Calculated properties

Task: estimate the hybrid DFT (HSE06) result for InAl3BAs5 (space group R3m) (+2.25% shear strain between [11-20] and [1-100]).
Answer: theoretical Eg 0.16 eV